First-principles data

isolated slab with 12 metal-atom layers built from bulk ferroelectric Pca21 HfO2 in the (101) orientation, polar axis ∥ c, H2O adsorbed on both sides (3 per side per 36 Å² cell), the positive side losing 1 H⁺ per cell to the negative side by PBEsol on r²SCAN+rVV10 geometries (remark: not checked against measurements; some molecules are loosely bound and turn easily; sensitive to the arrangement of H) → vacuum level at the polarization's positive face minus that at its negative face 1.04 eV
isolated slab with 6 metal-atom layers built from bulk ferroelectric Pca21 ZrO2 in the (001) orientation, c as the polar axis, biaxial strain of -1.5%, OH⁻/H⁺ adsorbed on the positive/negative polar surfaces, 1 each per 26 Å² by PBEsol on r²SCAN+rVV10 geometries (remark: not checked against measurements; sensitive to the arrangement of H) → vacuum level at the polarization's positive face minus that at its negative face -0.44 eV
isolated slab with 3 metal-atom layers built from bulk ferroelectric Pca21 Hf0.5Zr0.5O2 in the (001) orientation, polar c axis, layer-by-layer Hf/Zr ordering, OH⁻ and H⁺ adsorbed on the positive and negative faces respectively, each at 1 per 26 Å² by HSE06 on r²SCAN+rVV10 geometries (remark: not checked against measurements; sensitive to the arrangement of H) → vacuum level at the polarization's positive face minus that at its negative face -0.31 eV, change in ionisation energy from the bare film (from the bulk band edge, mean of both faces) -0.44 eV